Crystal; Space group; System; Method; Result
hexagonal Ca₃PdGa₃Ge₂ (calcium palladium gallium germanide); P6̄2m; +1% equibiaxial strain in (0001); DFT (r2SCAN); volume per atom 21 Å³/atom
La2S2Te; I4/mmm; -; WC; computed min. direct gap 1.213 eV